First-principles data

r²SCAN predicts that a (011)-oriented F5 Sb1 Sr1 surface in Pbcm (F-terminated, with 2 F beneath) has a calculated surface bandgap E_g of 4.32 eV.